Computed values

## GaN (hexagonal, P63mc) with 6.25% Al occupancy on the Ga site (2.7×10²¹ cm⁻³), periodic charge-neutral doping, pristine r2SCAN lattice constants, SOC not included
r²SCAN results
remark: not checked against measurements
electron–dopant coupling strength (RMS matrix element × cell volume, Δk = 0.61 Å⁻¹, 1.21 eV from the CB edge): 18 eV Å³

## BP (F-43m) at a substitutional O doping level of 6.7×10²⁰ cm⁻³ (P-site dopant fraction x = 1.56%), non-SOC calculation, ordered array of charge-neutral dopants, undoped r2SCAN cell parameters, dopant point group 3m
LAK on r2SCAN geometries results
remark: not checked against measurements
electron–dopant coupling strength (RMS matrix element × cell volume, Δk = 0.69 Å⁻¹, 0.04 eV from the CB edge): 100 eV Å³

## ZnSe (F-43m) with Br on 3.12% of the Se sites (6.9×10²⁰ cm⁻³), periodic array of neutral dopants, at the undoped r2SCAN lattice, no spin-orbit coupling
r²SCAN results
remark: not checked against measurements
electron–dopant coupling strength (RMS matrix element × cell volume, Δk = 0.55 Å⁻¹, 1.38 eV from the CB edge): 13 eV Å³

## hexagonal 2H-MoS2 (P63/mmc) with Mo sites 4.17% occupied by Re (7.7×10²⁰ dopants/cm³), layered bulk, neutral dopants in a periodic supercell, undoped r2SCAN+rVV10 lattice parameters, without SOC
r2SCAN on r2SCAN+rVV10 geometries results
remark: not checked against measurements
electron–dopant coupling strength (RMS matrix element × cell volume, Δk = 1.32 Å⁻¹, 0.00 eV from the CB edge): 93 eV Å³

## Se-doped cubic BN (F-43m) with 3.12% of the N sites substituted (2.7×10²¹ cm⁻³), periodic charge-neutral doping, pristine r2SCAN lattice constants, SOC not included
r²SCAN results
remark: not checked against measurements
electron–dopant coupling strength (RMS matrix element × cell volume, Δk = 1.74 Å⁻¹, 0.00 eV from the CB edge): 51 eV Å³

## InSb (F-43m) at a substitutional P doping level of 4.5×10²⁰ cm⁻³ (Sb-site dopant fraction x = 3.12%), ordered neutral dopants, r2SCAN+rVV10 lattice parameters of the pristine host, spin-orbit coupling neglected
HSE06 on r2SCAN geometries results
remark: not checked against measurements
electron–dopant coupling strength (RMS matrix element × cell volume, Δk = 0.83 Å⁻¹, 0.74 eV from the CB edge): 140 eV Å³

## InGaZnO4 (R3m) with Re on 11.1% of the Ga sites (1.4×10²¹ cm⁻³), crystal with Ga and Zn in separate layers, periodic array of neutral dopants, at the undoped r2SCAN lattice, site symmetry m, no spin-orbit coupling
HSE06 on r2SCAN geometries results
remark: not checked against measurements; another form is close in energy, and other methods may prefer it
electron–dopant coupling strength (RMS matrix element × cell volume, Δk = 0.73 Å⁻¹, 1.51 eV from the CB edge): 47 eV Å³

## BAs (F-43m) with a substitutional sulfur concentration of 2.3×10²¹ cm⁻³ (6.25% of the arsenic sublattice), periodic charge-neutral doping, pristine r2SCAN lattice constants, SOC not included
r²SCAN results
remark: not checked against measurements
electron–dopant coupling strength (RMS matrix element × cell volume, Δk = 1.31 Å⁻¹, 0.22 eV from the CB edge): 18 eV Å³